## clean Ru(0001) surface, C atom (bonded to N and 2 C, and to Ru of the surface; C-N 1.38 Å, C-C 1.42 to 1.46 Å, C-surface Ru 2.19 Å) of intact adsorbed benzotriazole, at a coverage of 0.99/nm²
RPBE ΔSCF on r2SCAN+rVV10 geometries results
remark: not checked against measurements
core-level C 1s binding-energy shift (relative to C bonded to N and 2 C in gaseous benzotriazole, 1.38, 1.40 and 1.41 Å from its heavy neighbours, after adding the adsorbate-free surface's work function): -0.83 eV

## amorphous SiO2 with 4.1 OH per nm², reaction [C6H4N3]* + HfCl4 → Cl* + [C6H4N3]HfCl3 at a full inhibitor layer of benzotriazole (bound by benzotriazole + OH* → C6H4N3* + H2O; 2.1 per nm²), 1.45 nm² cell, gas at 10 Pa
transition-state theory on ωB97M-V//r2SCAN+rVV10 results
remark: not checked against measurements; an unconfirmed saddle; one patch of a glass that a learned potential made; the slab has a lower form; with estimated vibrations
log10 of the first-order rate constant for reaction of the adsorbed species, in s⁻¹, at 250 °C: -1.1

## amorphous InGaZnO4 (cooled at 270 K/ps), In atom (bonded to 6 O; 3.38 Å from the defect) at an O vacancy holding two H (charge 0; as two H on metals; the missing O was bonded to 1 In, 1 Ga and 2 Zn; nearest metals Ga at 1.9 Å, Zn at 2.1 Å, Zn at 3.1 Å, In at 3.3 Å and In at 3.4 Å)
r2SCAN results
remark: not checked against measurements; a learned potential made the glass; includes a lasting rearrangement of the glass; with the core hole its sign may differ
initial-state In 1s core-level shift (CLS) from the mean In binding energy in the defect-free film: 0.21 eV
defect-induced initial-state shift in the In 1s binding energy of the same atom: 0.07 eV

## CO2* dissociation to CO* + O* on O/Mo(110) with an initial coverage of 10.7 O atoms/nm², in-plane cell area 1.12 nm²
harmonic transition-state theory on RPBE//rev-vdW-DF2 results
remark: the layer has a lower arrangement that the search missed; the reactant is unbound in this method, so this means little
lg(k_fwd/s⁻¹) at 200 °C: 10.7
lg(k_fwd/s⁻¹) at 300 °C: 11.1
lg(k_fwd/s⁻¹) at 400 °C: 11.4